DFT results

| Formula | Space group | Case | Functional | Remark | Net spin moment of the cell [μB] |
|---|---|---|---|---|---|
| orthorhombic TaMo2ReS8 | Pmm2 | neutral interstitial Mo, 24-atom simulation cell | vdW-DF2 | doubtful | 0.000 |